DFT results

* Pt (Fm-3m), interstitial N at the 1/2⟨110⟩ 60° dislocation, Burgers vector 1/2⟨110⟩, line along ⟨110⟩, glide plane (111), one defect per 8.3 Å of line: GGA-PBEsol nearest-neighbor distance of N in the bulk 1.91 Å, net charge on the nitrogen atom from Löwdin population analysis, in the bulk -0.60 e
* alpha-Al2O3 (R-3c), Hf on Al's site next to Zn on Al's site, charge -1, spin 1/2, about C1 symmetry, nucleus: O with 2 Al at 1.78 to 1.88 Å, 1 Zn at 1.96 Å and 1 Hf at 2.13 Å, 2.13 Å from the atom with the most spin: r2SCAN on HSE06 geometries ¹⁷O quadrupolar coupling constant CQ 2.34 MHz, ∫(ρ↑ − ρ↓) dV over the atom's Voronoi cell 0.045 electrons
* zirconium disulfide (#164), 1T, (0001)[1-100] shear, other stresses relaxed: r2SCAN+rVV10 (remark: the indices depend on the axes' setting, which may be turned 180° about c from the usual one) true (Cauchy) shear stress when sheared by 1.4% 0.13 GPa, true (Cauchy) shear stress when sheared by 3.5% 0.28 GPa, true (Cauchy) shear stress when sheared by 7% 0.42 GPa, true (Cauchy) shear stress when sheared by 8.8% 0.44 GPa, true (Cauchy) shear stress when sheared by 10.5% 0.44 GPa, true (Cauchy) shear stress when sheared by 14% 0.35 GPa
* non-crystalline SiOₓ of composition x = 1.5 (Si44O66 cell), one NH3 molecule, diffusion bottleneck in a single cell, its center 2.77 Å from the closest atom of the guest-free glass, closest contact d(H–O) = 2.32 Å: r2SCAN+rVV10 (remark: not checked against measurements; the glass is a bond-switching model; for the intact gas, which may also react with the glass; the gas only turns or shifts at the saddle; one of the path's saddles is unconfirmed, so the barrier may be too low) activation energy for permeation, from the gas phase to the top of the easiest path through the glass -0.02 eV, activation energy for diffusion, from the most stable site to the top of the easiest path through the glass 0.74 eV, ZPVE contribution to the permeation energy barrier 0.06 eV
* H/Ru(0001) (1 ML, fcc hollow), O atom (bonded to C and Si; one of 3 alike) of intact adsorbed (3-aminopropyl)triethoxysilane, coverage = 0.63/nm2: r2SCAN ΔSCF on r2SCAN+rVV10 geometries (remark: not checked against measurements; at best metastable, as a reacted form is lower) initial-state part of the O 1s shift (relative to O bonded to C and Si in gaseous APTES, after adding the adsorbate-free surface's work function) 1.08 eV
* baddeleyite-type hafnium oxide, Sr-for-Hf substitution complexed with an O vacancy (SrHf–VO), charge +1, spin 1/2, on the O site with 3 Hf at a mean 2.08 Å, about C1 symmetry, nucleus: O with 3 Hf at 2.04 to 2.20 Å, 2.97 Å from the atom with the most spin: HSE (remark: this charge is never the stable one) integrated p spin density inside the atomic PAW sphere 0.017 electrons
* clean β-Ga2O3(010) surface, surface Ga atom (bonded to 3 O, and to F of the adsorbate; 0.1 Å above the adsorbate-free surface's top heavy atom) beside reacted WF6 (split into F5W (on Ga and O) and F (on Ga)), coverage = 0.73/nm2: PBEsol ΔSCF on r2SCAN+rVV10 geometries (remark: its lab check passed, but had no case like this; the surface is metastable, as it has a lower form; its calibration, in a metal, may not carry over; other products may be lower) Ga 2p3/2 BE (vs. E_vac of the adsorbate-free surface, one-point calibration to experiment) 1122.33 eV
* Ge(111):H with one H per top Ge, etch step I(g) → I (on its neighbour Ge), with the surface's Ge-Ge (the named bond) parted, which frees GeI3 (the first reaction of I• near the Ge-Ge back bond of (*Ge)GeI3), A = 1.25 nm² per surface cell: r2SCAN+rVV10 zero-point correction to the activation barrier from the adsorbed state -0.01 eV
* vacant Ga site near the interface of pseudomorphic Al0.25Ga0.75N on GaN(0001), in Al0.25Ga0.75N, 6.1 Å from interface 2 (GaN (000-1), N face, against Al0.25Ga0.75N), 4 N neighbours: r²SCAN (remark: one site in one model; one charge is only metastable; the defect moves or rebonds away from this site; includes a wider rearrangement of the stack; not converged with the cell's size; the same calculation in HSE06 missed its lab check) (+4/+3) charge transition level above the VBM of GaN -0.53 eV, (+3/0) charge transition level above the VBM of GaN -0.04 eV
* GaAs (F-43m), Ge on Ga's site at the Ga core of the Lomer edge dislocation, Burgers vector 1/2⟨110⟩, line along ⟨110⟩, glide plane (001), core structure: 5/7 ring, one defect per 16.0 Å of line: r²SCAN (remark: this method missed its lab check in Si; includes the potential of a charged line, which depends on the cell; the crystal between the cell's cores is strongly sheared) defect–dislocation binding energy at EF = EV + 0.24 eV, positive for attraction 1.01 eV, defect–dislocation binding energy at EF = EV + 0.37 eV, positive for attraction 1.01 eV
* a Ga vacancy near the interface of HfO2 on GaN(0001), 3.5 Å into the GaN from interface 1, the Ga face, (0001), of GaN against HfO2, at a site bonded to 4 N: TASK (remark: one site in one model; the defect moves or rebonds away from this site; includes a wider rearrangement of the stack; the same calculation in HSE06 missed its lab check) effective correlation energy U_eff at charge state +2 0.86 eV
* cobalt (#194), one sulfur atom captured by a single vacancy, ferromagnetic, S with 12 Co neighbors, vacancy formation included, S referenced to gas-phase S2: r2SCAN on rescaled RPBE geometries (remark: not checked against measurements; this functional tends to overestimate metals' moments) energy of solution ΔE_sol (ZPE not included) -0.11 eV, ZPE-corrected solution energy (ZPE from RPBE) -0.12 eV
* an O vacancy with added H near the interface of amorphous Al2O3 on β-Ga2O3(-201), 3.1 Å into the amorphous Al2O3 from interface 1: r²SCAN (remark: one site in one model; the passivant doesn't stay bonded at the defect; its depth differs with its charge; this method missed its lab check) O-H bond length, charge state +3 0.983 Å, harmonic O-H stretch frequency at charge +3 3408 cm^-1, anharmonic oxygen-hydrogen stretching wavenumber, charge +3 3146 cm^-1, harmonic O-D bond-stretching wavenumber, charge state q = +3 2481 cm^-1, O-D stretch frequency including anharmonicity, defect charge +3 2344 cm^-1
* bulk ZnTe (F-43m) in which Li substitutes for 6.25% of the Zn (N_Li = 1.1×10²¹ cm⁻³), non-SOC calculation, ordered array of charge-neutral dopants, undoped r2SCAN+rVV10 cell parameters: HSE06 on r2SCAN geometries (remark: not checked against measurements) hole Fermi energy measured down from the top of the valence band 0.244 eV, EC − EF 2.592 eV
* third transition state of the Ta-O bond rupture mechanism in the wet etching of Ta2O5 by aqueous HF2⁻ (cluster model TaO(OH)2-OTaO(OH)2), 3 further explicit waters, etchant at 1 mol/L, a path on which the metal first binds the new group; at this point: Ta-F forms: ωB97M-V/SMD//B3LYP-D4 Ta-O Wiberg bond order (bond to the leaving group) 0.75, IAO net charge q(Ta) of the central atom 1.97 e, IAO atomic charge on the departing O atom -0.81 e, Ta-F WBO (bond being formed) 0.04
* SiO2 on Si0.75Ge0.25(110) pseudomorphic to Si, Si atom (bonded to 1 B at 2.07 Å, 2 Si at 2.35 to 2.36 Å and 1 Ge at 2.45 Å; bonded to the added B; 0.8 Å into the Si0.75Ge0.25 from the interface) at a Si dangling bond (backed by two O and one Si) with B in place of the Si (charge 0; 1.1 Å into the amorphous SiO2 from the interface) in a stack: r2SCAN ΔSCF on HSE06 geometries (remark: atoms' shifts narrowly missed their lab check; one small model of the interface; the frozen core made Si's shifts 12% too large in test molecules) Si 2p chemical shift relative to the same atom in the absence of the defect 0.07 eV
* In-Ga-Zn oxide (amorphous, 2:3:1 metal atomic ratio), O atom (bonded to 2 In and 1 Ga at 1.84 to 2.15 Å), melt-quench model no. 7, without defects: r2SCAN with semicore states (remark: such values missed their lab check; a learned potential made the glass) ¹⁷O QCC (C_Q) 5.03 MHz
* wurtzite cadmium selenide (#186), Re-for-Cd substitution (ReCd): r2SCAN+rVV10 (remark: this charge state isn't settled) distance between Re and its nearest neighbor Se in the +2 charge state 2.39 Å, rhenium displacement from the lattice site in the +2 charge state 0.01 Å
* ligand-exchange reaction (COD)Ru(CH2CHCH2)2 + SiH2Cl2 → (COD)Ru(CH2CHCH2)Cl + SiH2ClCH2CHCH2 in the gas phase, cod: 1,5-cyclooctadiene: ωB97M-V//ωB97X-D3(BJ) (remark: not checked against measurements; part of the path wasn't followed, so the barrier may be higher) enthalpic barrier at 298 K from infinitely separated reactants along the singlet reaction path 135.2 kJ/mol
* outward diffusion of N at the Ir(100) surface, 1.7 N atoms/nm², from its most stable site up to 2.15 Å deep to that on the surface: r2SCAN+rVV10 on rescaled rev-vdW-DF2 geometries (remark: not checked against measurements; the real surface reconstructs, unlike this one; not the effective barrier, as the route passes a lower minimum that would trap the atom) transition-state energy relative to the initial state, excluding zero-point energy 0.24 eV
* monoclinic HfO2(001) slab supported on non-crystalline SiO2, O vacancy (charge +1; spin moment 1 μB; 5.9 Å into the monoclinic HfO2 from the interface; nearest its centre are Hf at 2.1 Å, Hf at 2.2 Å and Hf at 2.2 Å) in a stack: PBEsol on HSE06 geometries (remark: atoms' shifts narrowly missed their lab check; one small model of the interface) initial-state contribution to the defect-induced Hf 4f binding-energy shift ΔEB of an individual atom 3.6 Å from the defect center (algebraically higher of 2 distinct shifts at that distance) 0.22 eV, initial-state contribution to the defect-induced Hf 4f binding-energy shift of an atom 3.7 Å from the defect's center 0.20 eV
* In-Ga-Zn oxide (amorphous, 1:2:1 metal atomic ratio), Ga atom (bonded to 4 O and 1 H; to 4 O without the defect; 1.81 Å from the defect) at interstitial H (charge -1; as H on metal; nearest metals In at 1.7 Å, Ga at 1.8 Å, Ga at 2.5 Å, Zn at 3.1 Å and Ga at 3.4 Å): r²SCAN (remark: not checked against measurements; a learned potential made the glass; usually not the lowest form at this charge; includes a lasting rearrangement of the glass; without the cell's charged background, about 0.2 eV higher per unit of positive charge; with the core hole its sign may differ) Ga 1s BE shift (initial state only) vs. mean Ga BE of the defect-free film 0.40 eV, ΔEB(Ga 1s, initial state) with respect to the same site in the defect-free cell 0.19 eV
* In-Ga-Zn oxide (amorphous, 4:1:1 metal atomic ratio), Ga atom (with a share of the trapped electrons; neighbours O at 1.88, 1.89 and 1.90 Å; nearest metal In at 2.73 Å; 1.61 Å from the defect) at an O vacancy (charge 0; the missing O was bonded to 2 In and 1 Ga; nearest metals Ga at 1.6 Å, In at 1.8 Å, In at 2.5 Å, In at 3.3 Å and In at 3.5 Å): r²SCAN (remark: a learned potential made the glass) change in s-orbital occupation in the atomic sphere relative to the same atom in the defect-free structure 0.08
* a-GaZnO (Ga:Zn = 1:2), Ga atom (bonded to 5 O at 1.91 to 1.99 Å), melt-quench model no. 6, without defects: r2SCAN with semicore states (remark: such values missed their lab check; a learned potential made the glass) NQCC C_Q for Ga-71 11.6 MHz
* In-Ga-Zn oxide (amorphous, 3:2:1 metal atomic ratio), O atom (neighbours Zn at 1.86 Å (which has 4 O), In at 2.07 Å (5 O), In at 2.09 Å (5 O); 1.98 Å from the defect) at an O vacancy (charge +2; the missing O was bonded to 2 In, 1 Ga and 1 Zn; nearest metals In at 2.5 Å, Zn at 2.5 Å, In at 2.6 Å, Ga at 3.1 Å and Ga at 3.1 Å): HSE06 ΔSCF on r2SCAN geometries (remark: not checked against measurements; a learned potential made the glass; without the cell's charged background, about 0.2 eV higher per unit of positive charge) O 1s chemical shift in binding energy, referenced to the average of all O sites in the defect-free film -0.31 eV
* α-cristobalite SiO2(101) with 4.9 single silanols per nm², reaction O-InEt2* + H2O → O-InEt(OH)* + C2H6 (co-reactant's ligand exchange; following O-H* + InEt3 → O-InEt2* + C2H6; the grafted In is bonded to one O and one OH of the surface), 1.63 nm² cell: HSE06-D3(BJ)//r2SCAN+rVV10 (remark: not checked against measurements) energy of the separated products relative to the separated reactants -0.36 eV, energy of reaction ΔEr at the most favourable site studied (reactants and products both separated) -0.86 eV, ΔE (separated reactants → adsorbed products, before desorption) -0.66 eV, energy cost of releasing the product molecule from the surface into the gas phase 0.30 eV
* TiN(111), with a full layer of NH in the places of the next N, surface N atom (bonded to 3 Ti, and to Ti of the adsorbate; 0.1 Å above the adsorbate-free surface's top heavy atom) beside the adsorbed product of the step N-TiCl3* + H → N-TiCl2* + HCl (earlier: TiCl4 binds at N-H and loses Cl as HCl), coverage 1.08 per nm²: r2SCAN on r2SCAN+rVV10 geometries (remark: an idealized termination; the product may have lower forms) ground-state Bader charge of N -1.48 e, Bader charge of N with the core hole (hole charge included) -1.30 e
* clean C54-TiSi2(001), S atom (bonded to Si and Ti of the surface) of reacted SO2 (split into 2 × O (on Si and Ti) and S (on Si and Ti)), coverage = 0.64/nm2: r2SCAN ΔSCF on r2SCAN+rVV10 geometries (remark: its lab check passed, but had no case like this; the thin slab distorts; the surface is metastable, as it has a lower form; other products may be lower) BE(S 2p3/2) relative to the Fermi edge with single-line experimental calibration 160.71 eV
* zinc-blende gallium phosphide (#216), Cu-for-Ga substitution (CuGa), charge 0, spin 1, about C3v symmetry, nucleus: P with 1 Cu at 2.27 Å and 3 Ga at 2.34 Å, 2.27 Å from the atom with the most spin: PBEsol on HSE06 geometries (remark: sensitive to the k-mesh; rough, as it's sensitive to the k-mesh; the isotropic part lacks core polarization; in a test radical the isotropic part was over 25% off the all-electron value) isotropic component of the phosphorus-31 hyperfine tensor -2.00 MHz, dipolar ³¹P hyperfine coupling T (A∥ = A_iso + 2T) -4.57 MHz
* cyclo[CH(Si)CHCHCHCH] adsorbed on Si-terminated Mo5Si3(110): RPBE//rev-vdW-DF2 (remark: the same calculation in rev-vdW-DF2 missed its lab check; some starts fell apart, so it may be short-lived) E_form (ref. SiH4(g), CH4(g), H2(g)) 6.35 eV
* In-Ga-Zn oxide (amorphous, 1:4:1 metal atomic ratio), O atom (bonded to 2 In and 2 Ga at 1.90 to 2.44 Å), melt-quench model no. 7, without defects: LAK on r2SCAN geometries (remark: such values missed their lab check; a learned potential made the glass) ¹⁷O QCC (C_Q) 3.54 MHz
* amorphous In-Ga oxide (In:Ga = 1:2), Ga atom (bonded to 4 O; 3.04 Å from the defect) at interstitial H (charge -1; as H on metal; nearest metals Ga at 1.5 Å, Ga at 2.8 Å, Ga at 3.0 Å, Ga at 3.3 Å and In at 3.4 Å): HSE06 on r2SCAN geometries (remark: such values missed their lab check; a learned potential made the glass; usually not the lowest form at this charge; the sign means little, as η is near 1) NQCC C_Q for Ga-71 20.8 MHz